DFT results

| Crystal | Symmetry | Case | Method | Remark | Result |
|---|---|---|---|---|---|
| Ta6CoSn2 | P31m | neutral H_i, 27-site supercell | DFT-r2SCAN | - | DOS near EF (about ±0.4 eV) 0.559 states/eV per atom |
| Ta11CdS24 | P-62m | - | HISS | - | DOS near EF (about ±0.4 eV) 0.375 states/eV per atom |
| Au3Ag2In3 | C2/m | neutral Au_In (next to 3 Ag, 5 Au and 2 In), 24-site supercell | DFT-PBEsol | - | DOS near EF (about ±0.4 eV) 0.306 states/eV per atom |
| CaRh6As4 | P-6m2 | - | DFT-r2SCAN | - | DOS near EF (about ±0.4 eV) 0.451 states/eV per atom |
| Ta3Nb4N7 | Amm2 | O_N (site 1 of 7), 14.3% O substitution | DFT-r2SCAN | - | DOS near EF (about ±0.4 eV) 0.190 states/eV per atom |
| Ba3ScPb2O9 | P-3m1 | - | DFT-HSE06 | - | DOS near EF (about ±0.4 eV) 0.564 states/eV per atom |
| Sc3In2Al | P4/mmm | neutral Sc_In, 24-site supercell | rVV10 | - | DOS near EF (about ±0.4 eV) 0.908 states/eV per atom |
| MgTi2C | R-3m | - | TM | - | DOS near EF (about ±0.4 eV) 0.576 states/eV per atom |
| Ru2NiB2 | P4/mbm | neutral V_Ru, 40-site supercell | DFT-r2SCAN | - | DOS near EF (about ±0.4 eV) 0.604 states/eV per atom |
| Ti4Zr2C5 | R-3m | - | DFT-r2SCAN | - | DOS near EF (about ±0.4 eV) 0.468 states/eV per atom |
| Ti3SiO | Cmcm | N_O, 1 in every 6 substituted | DFT-HSE06 | - | DOS near EF (about ±0.4 eV) 0.333 states/eV per atom |
| TiNb2 | I4/mmm | neutral Nb_Ti, 27-site supercell | DFT-HSE06 | - | DOS near EF (about ±0.4 eV) 1.270 states/eV per atom |
| Hf5VAg4 | Cmmm | - | DFT-HSE06 | - | DOS near EF (about ±0.4 eV) 0.407 states/eV per atom; spin polarization near the Fermi level 12.19 %; largest single-site spin moment (m_max) 2.661 Bohr magnetons |
| Zr4O | R-3 | neutral Zr_i, 30-site supercell | DFT-HSE06 | - | DOS near EF (about ±0.4 eV) 0.476 states/eV per atom |
| Mg6CoSn2 | P-62m | - | DFT-r2SCAN | - | DOS near EF (about ±0.4 eV) 0.433 states/eV per atom |
| ScCu5Ga7 | Cm | Al_Ga (next to 4 Cu, 9 Ga and 1 Sc), 1 in every 14 substituted | r2SCAN+SOC | - | DOS near EF (about ±0.4 eV) 0.248 states/eV per atom |
| NiCu5Al2 | P4/mmm | neutral Cu_Al (next to 8 Cu and 4 Ni), 32-site supercell | DFT-HSE06 | - | DOS near EF (about ±0.4 eV) 0.274 states/eV per atom |
| HfTi2B4 | Immm | - | DFT-PBEsol | - | DOS near EF (about ±0.4 eV) 0.370 states/eV per atom |
| Nb6SnS8 | P-3 | O_S (6-fold site), 1 in every 16 substituted | DFT-HSE06 | doubtful: this method may have relaxed the cell to another structure than the given one | DOS near EF (about ±0.4 eV) 0.160 states/eV per atom |
| ordered ZrSe0.5Te0.75S0.75 | Cm | - | vdW-DF-cx | - | DOS near EF (about ±0.4 eV) 0.168 states/eV per atom |
| CuNiCo6Al4 | I4/mmm | - | DFT (LDA) | - | DOS near EF (about ±0.4 eV) 1.048 states/eV per atom; spin polarization near the Fermi level -33.12 %; largest single-site spin moment (m_max) 0.605 Bohr magnetons |
| MnFePtNi5 | Pmmm | - | DFT-r2SCAN | - | DOS near EF (about ±0.4 eV) 0.505 states/eV per atom; spin polarization near the Fermi level -39.77 %; largest single-site spin moment (m_max) 3.757 Bohr magnetons |
| CoPd | P3m1 | Zn_Co (site 1 of 6), 16.7% Zn substitution | DFT-HSE06 | doubtful: the run may have ended in a false, metastable or unconverged electronic or spin state | DOS near EF (about ±0.4 eV) 0.455 states/eV per atom; spin polarization near the Fermi level -38.18 %; net spin magnetic moment per cell 11.55 Bohr magnetons; largest single-site spin moment (m_max) 2.314 Bohr magnetons |
| Ta13Cr3 | Amm2 | neutral Cr vacancy (14-fold site), 32-atom cell | DFT-r2SCAN | - | DOS near EF (about ±0.4 eV) 1.114 states/eV per atom |